Computed values

At the r²SCAN+rVV10 level, hydroxyl-covered β-Ga2O3(010) (terminal OH: 5.8/nm², bridging OH: 5.8/nm²) after an uptake of 1.5 HF/nm² (1.37 nm² cell) shows a pre-modification mean Bader charge of surface Ga that becomes bonded to 1 added F of 2.00 e, a Q_Bader (mean, after modification) of surface Ga bonded to 1 added F of 2.08 e, a mean interatomic distance, prior to modification, along the Ga–O back bonds that stay intact, for surface Ga binding 1 added F of 1.937 Å and a mean d(Ga–O) of intact back bonds, post-modification, surface Ga with 1 added F of 1.976 Å.
According to DFT-r2SCAN, a vacancy of N in wurtzite GaN in P63mc (charge +3, atom: N with 4 Ga at 1.87 to 1.99 Å, 3.2 Å from the defect) has a QTAIM atomic charge of N in the ground state of -1.58 e and a defect-induced change in the Bader charge on nitrogen of 0.03 e.
According to r²SCAN-D4//ωB97X-D3(BJ), the gas-phase dissociation InMeCl → InMe + Cl (remark: not checked against measurements) has a dissociation energy at 0 K of 2.99 eV.
According to r²SCAN ΔSCF on r²SCAN+rVV10 geometries, an O atom (in C3H9OSi; bonded to Si, and to 2 Al and Ru of the surface) of reacted SiMe3(OMe) (split into C3H9OSi (on Al and Ru) and CH3 (on Al and Ru)) on clean RuAl(110) (coverage 1.00 per nm²) (remark: its lab check passed, but had no case like this; other products may be lower) has an O 1s binding energy (referenced to the Fermi level, calibrated to one measured line) of 531.33 eV.
According to DFT-HSE06, O vacancy with added H near the amorphous Al2O3/amorphous In3GaZn2O8 interface (0.6 Å into the amorphous In3GaZn2O8 from interface 2) (remark: one site in one model; a lower structure may be missing; not checked against measurements) has an energy gain on capture of a free H atom (positive if bound), Fermi level at the a-In3GaZn2O8 conduction band minimum of 2.71 eV.
According to r²SCAN with a full core hole, an O atom (neighbours In at 2.06 Å (which has 6 O), In at 2.07 Å (5 O), In at 2.09 Å (5 O)) in a-InGaZnO4 model prepared by cooling at 3 K/ps (defect-free, quenched sample 2, 1 eV broadening, energy scale calibrated to ZnO's measured peak) (remark: such values missed their lab check; a learned potential made the glass) has an O K-edge absorption onset at a cross section of 0.25 Mb of 531.45 eV, an O K-edge XAS intensity-weighted average energy (IWAE, 528–548 eV) of 538.41 eV, a 1st peak energy in O K-XANES (of 5 peaks) of 532.8 eV, an O K-edge absorption peak energy (2nd of 5 peaks) of 535.0 eV, an energy of the 3rd of 5 absorption maxima at the oxygen K edge of 538.4 eV and a location of the 4th of 5 maxima in the O K-edge absorption cross-section of 542.2 eV.
According to ωB97M(2)//PBE0-D3(BJ), the gas-phase reaction Zr(NEtMe)4 → Zr(NHMe)(NEtMe)3 + C2H4 (remark: not checked against measurements) has a reaction enthalpy at 298 K of 80.0 kJ/mol.
According to a collision-limit estimate on PBE0-D3(BJ), the gas-phase reaction [WOF4]2 → 2 WOF4 (remark: not checked against measurements; at the collision or kT/h limit) has a log10 of the upper-bound first-order rate constant (s⁻¹) in the high-pressure limit at 200 °C of 13.0, a log10 of the upper-bound first-order rate constant (s⁻¹) in the high-pressure limit at 300 °C of 13.1 and a log10 of the upper-bound first-order rate constant (s⁻¹) in the high-pressure limit at 400 °C of 13.1.